Calculated properties

DFT-r2SCAN predicts that SrAuZn2Sn in Imm2 has an absorption of a small sphere in water (400 to 700 nm) of 19 μm²/μm³ and an absorption of a small sphere in water (700 to 1350 nm) of 5.8 μm²/μm³.
DFT-r2SCAN gives Sr<sub>2</sub>Ni<sub>3</sub>PdSb<sub>4</sub> in P-4m2 an electrons per atom (filled shells, Ni 3d) of 9.0, a band centre from the Fermi level (filled shells, Ni 3d) of -1.76 eV, an electrons per atom (filled shells, Pd 4d) of 9.4, a band centre from the Fermi level (filled shells, Pd 4d) of -3.29 eV, an electrons per atom (filled shells, Sb 5s) of 1.7 and a band centre from the Fermi level (filled shells, Sb 5s) of -9.78 eV.